First-principles data

LaYCu2Si2, (11-20) film, about 8 Å thick (on the ordered crystal's own axes) by vdW-DF3-opt1 => work function 3.76 eV
La6SbBi5 (No. 12), (010) face, 13.9-Å-thick slab by r2SCAN+D4 => work function 3.50 eV
CoFe2Mn (No. 187), (11-20) face, 4.9-Å-thick slab by PBEsol => work function 3.97 eV
SnRu5Ti4 (No. 123), (110) face, 8.7-Å-thick slab by vdW-DF-cx => work function 4.24 eV
Ag2SrSbAs (No. 129), (100) face, 6.9-Å-thick slab by MS1 => work function 4.16 eV
MgInBi (F-43m), (110) surface, 9.9 Å film by PBEsol => work function 3.93 eV
Ag5ZrSc4 (No. 123), (110) face, 4.7-Å-thick slab by HSE06 => work function 3.67 eV
Hf2S (No. 164), (11-20) face, 6.8-Å-thick slab by r2SCAN => work function 3.36 eV
Ag8Y (No. 139), (110) face, 12.4-Å-thick slab by HSE06 => work function 3.98 eV
GaCu3Ca2 (No. 194), (10-10) face, 13.8-Å-thick slab by HSE06 => work function 2.36 eV
IrCr (No. 51), (100) face, 12.5-Å-thick slab by PBEsol => work function 5.04 eV
ZrHfAsP (No. 164), (11-20) face, 5.5-Å-thick slab by rev-vdW-DF2 => work function 4.34 eV